Computed values

r2SCAN gives the P$_{Si}$–P$_{Si}$ complex in beta-Si$_{3}$N$_{4}$ (μ$_{tot}$(q = +1) = 1 μB, μ$_{tot}$(q = 0) = 0 μB, q = +1 in a metastable atomic configuration) (remark: it has rearranged away from the named sites; one charge is never the lowest (negative U); such barriers missed their lab check, and real ones can be far lower) an E$_{b}$ (Marcus), electron capture, q = +1 of 1.21 eV, a classical activation energy for hole capture at charge 0, from the CC diagram of 0.00 eV and a Marcus barrier for hole capture in charge state 0 of 0.01 eV.